Simulation summary

Formula	Symmetry	Theory	Computed onset above band gap [eV]	Onset of direct absorption at 10 per μm [eV]	Direct absorption at 589 nm [per μm]	Efficiency of an ideal solar cell 0.5 μm thick by direct absorption [%]
orthorhombic AlNaK2Sb2	#72	r2SCAN+rVV10 shifted to the HSE06 gap	0.46	2.32	1.1	16.9
trigonal BaCd$_2$Sb$_2$ (barium cadmium antimonide)	No. 164	r2SCAN+rVV10 shifted to the HSE06 gap	0.16	1.77	18	14.1
tetragonal Na$_2$BeGeTe$_4$	No. 82	r2SCAN+rVV10 shifted to the HSE06 gap	0.78	2.58	0.13	11.0
CsBiSeS	R3m	r2SCAN+rVV10 shifted to the HSE06 gap	0.63	2.69	0.00	10.6